Formula  Functional  Remark  Result
81.8In2O3-18.2ZnO glass (mol%)  r2SCAN with HSE06's shift  a learned potential made the glass  n (λ = 633 nm) 2.132
Si44C31H25 glass (density 2.415 g/cm³)  r2SCAN+rVV10  a learned potential made the glass  modulus of elasticity 176 GPa; average nearest-neighbor bond length 1.958 angstrom; energy of formation from the elements 0.104 eV/atom; pressure -2.5 GPa
Hf0.5La0.39Si0.11O0.775N0.687 glass  r2SCAN with HSE06's shift  a learned potential made the glass  calculated Tauc optical gap 3.32 eV; n (λ = 633 nm) 2.334
amorphous Al59Ti32La9 oxide  r2SCAN+rVV10  a learned potential made the glass  material density 3.837 g/cm^3; modulus of elasticity 127 GPa; average coordination number of the cations 5.19; average nearest-neighbor bond length 1.958 angstrom; energy of formation from the elements -3.31 eV/atom
amorphous Zr57Ti37Ta6 oxide  r2SCAN+rVV10  a learned potential made the glass  material density 5.145 g/cm^3; modulus of elasticity 129 GPa; average coordination number of the cations 6.21; average nearest-neighbor bond length 2.069 angstrom; energy of formation from the elements -3.47 eV/atom
Al0.54Hf0.37La0.09O1.332N0.235 glass  r2SCAN+rVV10  a learned potential made the glass  material density 6.302 g/cm^3; modulus of elasticity 147 GPa; average coordination number of the cations 5.30; average nearest-neighbor bond length 2.038 angstrom; energy of formation from the elements -3.14 eV/atom
As31Ga17Te29Se23 glass  r2SCAN with HSE06's shift  a learned potential made the glass; this method failed a lab check: Tauc gap, between like materials  calculated Tauc optical gap 1.01 eV
59In2O3-41Ga2O3 glass (mol%)  r²SCAN  a learned potential made the glass  static dielectric constant ε0 16.2
49.1Ta2O5-26.3Al2O3-24.6SiO2 glass (mol%)  r²SCAN  a learned potential made the glass  static dielectric constant ε0 13.2
amorphous In58Sn26W16 oxide  r2SCAN with HSE06's shift  a learned potential made the glass  calculated Tauc optical gap 2.99 eV; n (λ = 633 nm) 2.098
amorphous Ge40Ga7Te32.9Se20.1  HSE06  a learned potential made the glass  calculated gap without tail states 1.50 eV
As50Sb12Se38 glass  r2SCAN with HSE06's shift  a learned potential made the glass  n (λ = 1550 nm) 3.417
As20Te42S20Se18 glass  r2SCAN+rVV10  a learned potential made the glass  material density 4.657 g/cm^3; modulus of elasticity 15.7 GPa; CN_avg 2.30; average nearest-neighbor bond length 2.528 angstrom; energy of formation from the elements 0.0453 eV/atom
55.2ZrO2-23.2TiO2-10.5Ta2O5-11SiO2 glass (mol%)  r2SCAN with HSE06's shift  a learned potential made the glass  calculated Tauc optical gap 4.51 eV; n (λ = 633 nm) 2.115
67.5SnO2-32.5In2O3 glass (mol%)  r2SCAN with HSE06's shift  a learned potential made the glass  n (λ = 633 nm) 2.105
79ZrO2-13.3ZnO-2.6Nb2O5-5.1TeO2 glass (mol%)  r2SCAN with HSE06's shift  a learned potential made the glass  calculated Tauc optical gap 4.63 eV; n (λ = 633 nm) 2.170
Ge29Sb19Te52 glass  r²SCAN  a learned potential made the glass  static dielectric constant ε0 36.2
Ag11Se89 glass  r2SCAN with HSE06's shift  a learned potential made the glass; this method failed a lab check: Tauc gap, between like materials  calculated Tauc optical gap 0.829 eV
Si48N47H5 glass (density 2.860 g/cm³)  r²SCAN  a learned potential made the glass  static dielectric constant ε0 9.88
44.5Nb2O5-43.8TiO2-11.7Ta2O5 glass (mol%)  r2SCAN+rVV10  a learned potential made the glass  material density 4.859 g/cm^3; modulus of elasticity 85.7 GPa; average coordination number of the cations 5.62; average nearest-neighbor bond length 1.955 angstrom; energy of formation from the elements -2.98 eV/atom
Ge41Sb28Se16Te15 glass  r2SCAN with HSE06's shift  a learned potential made the glass  n (λ = 1550 nm) 4.830
65.6HfO2-26.9TiO2-7.5Ta2O5 glass (mol%)  r2SCAN+rVV10  a learned potential made the glass  material density 8.011 g/cm^3; modulus of elasticity 131 GPa; average coordination number of the cations 6.21; average nearest-neighbor bond length 2.055 angstrom; energy of formation from the elements -3.51 eV/atom
72In2O3-20Ga2O3-8Al2O3 glass (mol%)  r2SCAN+rVV10  a learned potential made the glass  material density 6.279 g/cm^3; modulus of elasticity 110 GPa; average coordination number of the cations 5.28; average nearest-neighbor bond length 2.085 angstrom; energy of formation from the elements -1.93 eV/atom
amorphous Fe68B18W14  r²SCAN  a learned potential made the glass  material density 9.687 g/cm^3; CN_avg 12.3; average nearest-neighbor bond length 2.528 angstrom; energy of formation from the elements 0.121 eV/atom
As20Si7Se58.4S14.6 glass  r2SCAN+D3  a learned potential made the glass  calculated gap without tail states 1.78 eV
95.3HfO2-4.7Ta2O5 glass (mol%)  r2SCAN+rVV10  a learned potential made the glass  material density 9.337 g/cm^3; modulus of elasticity 149 GPa; average coordination number of the cations 6.46; average nearest-neighbor bond length 2.098 angstrom; energy of formation from the elements -3.66 eV/atom
61SnO2-25ZnO-14GeO2 glass (mol%)  r2SCAN+rVV10  a learned potential made the glass  material density 6.119 g/cm^3; modulus of elasticity 113 GPa; average coordination number of the cations 5.33; average nearest-neighbor bond length 2.020 angstrom; energy of formation from the elements -1.70 eV/atom
Hf0.92Al0.08O0.803N0.771 glass  r2SCAN with HSE06's shift  a learned potential made the glass  calculated Tauc optical gap 3.40 eV; n (λ = 633 nm) 2.442
Ge40Si13Te36Se11 glass  r2SCAN+rVV10  a learned potential made the glass  material density 4.936 g/cm^3; modulus of elasticity 32.1 GPa; CN_avg 3.05; average nearest-neighbor bond length 2.564 angstrom; energy of formation from the elements 0.0266 eV/atom
amorphous La60Ti29Si11 oxide  r²SCAN  a learned potential made the glass  static dielectric constant ε0 23.2
Si0.78B0.13Ca0.09O0.395N0.967 glass  r2SCAN with HSE06's shift  a learned potential made the glass  calculated Tauc optical gap 4.58 eV; n (λ = 633 nm) 1.881
25In2O3-38.9ZnO-13.9Ga2O3-22.2SnO2 glass (mol%)  r²SCAN  a learned potential made the glass  static dielectric constant ε0 14.3